Computed values

r²SCAN predicts that lanthanum magnesium iridium phosphide (La2MgIr4P3) [P-4m2] has a NN Ir–P separation of 2.31 angstrom, a NN Mg–Ir separation of 2.61 angstrom and a NN La–Ir separation of 3.06 angstrom. r2SCAN+rVV10 predicts that magnesium aluminum selenide (MgAl2Se4) [P-42m] has an elastic shear modulus of 22.2 GPa, an E of 57.4 GPa, a lateral contraction ratio ν of 0.29, a crystal density of 3.75 g/cc, a bulk modulus B of 45.0 GPa and a universal elastic anisotropy (AU) of 1.6. r²SCAN gives yttrium gallium silicide (Y4Ga3Si) [Pmm2] an E_form of -0.81 eV per atom. r2SCAN+rVV10 gives lanthanum gallium bromide (La3GaBr3) [Pm-3m] an EFG asymmetry (Br) of 0.00, a Br NQCC (absolute value) of 43.6 MHz and a highest pure quadrupole resonance frequency of bromine of 21.8 MHz.